r²SCAN+D4 gives MoP2Se2 (P63/mmc) a density of 5.03 g/cm³ and an energy above competing phases of 30 meV/atom.
r²SCAN+rVV10 predicts that Ba2Cd2SbAs2 (C2/m) has a density of 6.03 g/cm³, an energy above competing phases of 24 meV/atom and a cohesive energy of 3.20 eV/atom.
DFT-r2SCAN predicts that CaBe2As2 (P-3m1) has a density of 3.92 g/cm³, an energy above competing phases of -112 meV/atom and a cohesive energy of 3.84 eV/atom.
DFT-r2SCAN gives Rh2BeH2 (P4/mmm) a density of 8.71 g/cm³, an energy above competing phases of 32 meV/atom, a cohesive energy of 4.09 eV/atom and a states at Fermi level of 0.29 per eV per atom.
DFT-r2SCAN predicts that AgHg2SbBr2 (I-42d) has a density of 6.41 g/cm³, an energy above competing phases of 64 meV/atom and a cohesive energy of 1.79 eV/atom.
DFT-r2SCAN gives Ca3Ni7B2 (R-3m) a density of 5.79 g/cm³, a cohesive energy of 4.58 eV/atom and a states at Fermi level of 0.21 per eV per atom.
DFT-r2SCAN predicts that AcPdSn (Pnma) has a density of 9.47 g/cm³, an energy above competing phases of 20 meV/atom, a cohesive energy of 4.53 eV/atom and a states at Fermi level of 0.85 per eV per atom.
r²SCAN+rVV10 gives SrB2O4 (Pbcn) a density of 3.41 g/cm³, an energy above competing phases of 26 meV/atom and a cohesive energy of 6.66 eV/atom.